Calculated properties

At the Boltzmann equation in the hybrid HSE06 level, iridarsenite (IrAs₂) shows an off-diagonal share of the lattice thermal conductivity at room temperature in an HSE06 BTE calculation of 0.21 %, a HSE06 Boltzmann-transport lattice thermal conductivity anisotropy (highest/lowest direction) at room temperature of 1.14, a κ_L along the lowest-κ direction at room temperature (HSE06, BTE) of 34.78 W/(m K), a mean relative phonon linewidth at room temperature (HSE06) of 0.2 % and a Tr(κ_ph)/3 at room temperature at the HSE06 level of 37.79 W/(m K).
According to Boltzmann equation in the hybrid HSE06+D3, rhombohedral Sn₃Se₄ (R3̄m) has an off-diagonal share of the lattice thermal conductivity at room temperature in an HSE06 BTE calculation of 6.74 % and a mean relative phonon linewidth at room temperature (HSE06) of 2.1 %.
At the Boltzmann equation in the hybrid HSE06 level, cubic IrSbTe (P2₁3) shows an off-diagonal share of the lattice thermal conductivity at room temperature in an HSE06 BTE calculation of 0.32 %, a HSE06 Boltzmann-transport lattice thermal conductivity anisotropy (highest/lowest direction) at room temperature of 1.00, a κ_L along the lowest-κ direction at room temperature (HSE06, BTE) of 22.44 W/(m K), an average phonon linewidth-to-frequency ratio at room temperature from the Boltzmann transport equation with HSE06 of 0.15 % and a Tr(κ_ph)/3 at room temperature at the HSE06 level of 22.44 W/(m K).
At the Boltzmann equation in the hybrid HSE06 level, tetragonal BaLa₂ZnO₅ (I4/mcm) shows an off-diagonal share of the lattice thermal conductivity at room temperature in an HSE06 BTE calculation of 24.08 %, a HSE06 Boltzmann-transport lattice thermal conductivity anisotropy (highest/lowest direction) at room temperature of 1.12, a κ_L along the lowest-κ direction at room temperature (HSE06, BTE) of 2.00 W/(m K), an average phonon linewidth-to-frequency ratio at room temperature from the Boltzmann transport equation with HSE06 of 4.31 % and a Tr(κ_ph)/3 at room temperature at the HSE06 level of 2.08 W/(m K).